Calculated properties

Calculations on trigonal Ga₄TeSeS₂ [P3m1] (superlattice period 3 + 3) with r²SCAN+D3(BJ) yield a theoretical density of 4.675 g/cm³, an average nearest-neighbor distance of 2.429 Å, a lattice constant a of 3.755 Å, a c of 47.95 Å, an avg. distance from Te to its 3 NNs of 2.578 Å and an avg. distance from Se to its 3 NNs of 2.454 Å.
Calculations on monoclinic HfZrTi₂Se₂Te₆ [Pm] (superlattice period 1 + 1) with rev-vdW-DF2 yield an electronic DOS in a window of about ±0.4 eV centered on the Fermi energy of 0.441 states/eV per atom.
Calculations on Nb2Cr3Co [R-3m] with SOGGA yield an electronic DOS in a window of about ±0.4 eV centered on the Fermi energy of 1.354 states/eV per atom.
With MS-PBEl, we obtain for cubic Y₂AuMg [Fm3̄m] a calculated energy gap of 0.00 eV.
Calculations on MgMnW2O8 [P-1] (2 + 2 superlattice) with mTASK (remark: not the ground state) yield a maximum local spin moment of 4.651 μB.
With GGA-PBEsol, we obtain for tetragonal MgAgHf₂Zr₂Pd₂ [P4mm] (superlattice period 3 + 3) a V/N of 18.9 Å³ per atom.
Calculations on orthorhombic Ca₂Cu₂AsSb [Pmma] with PET-OMat-S (machine-learned potential) yield a bulk modulus K of 57 GPa.
With PET-OMat-S (machine-learned potential), we obtain for tetragonal CePtSi [I4₁md] an E_f of -1.10 eV/atom.
With EAM (force field), we obtain for rhombohedral Mg₄PdPtCu₆ [R3̄m] (superlattice period 1 + 1) (remark: doubtful: it relaxed to a cell whose proportions differ from the given one's by over 8%) a Hill-averaged shear modulus G_H of 35.89 GPa, a Hill-averaged Young's modulus of 96.66 GPa, a single-crystal elastic constant C11 of 144.0 GPa, a single-crystal elastic constant C12 of 76.98 GPa, a single-crystal elastic constant C13 of 81.90 GPa and a single-crystal elastic constant C33 of 182.7 GPa.
Calculations on La2NiCuAs2 [P-6m2] with r²SCAN yield a bulk modulus K of 96 GPa.
Calculations on orthorhombic TiNbMoCu [Pmmm] (superlattice period 1 + 1) with GGA-PBEsol yield a V/N of 15.1 Å³ per atom.
Calculations on tetragonal MoW [P4/nmm] (superlattice period 2 + 2) with TPSS yield a calculated energy gap of 0.00 eV.
With PET-OMat-S (machine-learned potential), we obtain for tetragonal La₂Y₂Mg₂AlGa [P4mm] (superlattice period 1 + 1) an E_f of -0.30 eV/atom.
With r²SCAN-L, we obtain for monoclinic Re₂AlGaSi₂ [P2₁/m] (superlattice period 2 + 2) (remark: doubtful) a m_e* of 0.55 mₑ.
With PET-MAD-S 1.6 (machine-learned potential), we obtain for tetragonal CdPbZr₆ [P4/mmm] (superlattice period 1 + 1) a V/N of 22.6 Å³ per atom.
With PBEsol+DMFT, we obtain for tetragonal Ir₂PtNi [I4̄m2] a calculated energy gap of 0.00 eV.